compound	symmetry	functional	result
In6P3As2Sb	P-4m2	RPBE	calculated gap between filled and empty levels 0.110 eV
rhombohedral MoSeTe	No. 160	PBE+D3(BJ)	lattice constant a 3.393 Å; lattice constant c 19.63 Å; density 7.697 g/cm³; mean distance to the nearest neighbour 2.596 Å; mean spacing of the layers 6.545 Å